With r2SCAN50, we obtain for orthorhombic ZrSnO4 [Pmm2] (remark: doubtful: it includes the strain energy of another functional's geometry) an energy relative to the I41md order of -9.996 meV/atom.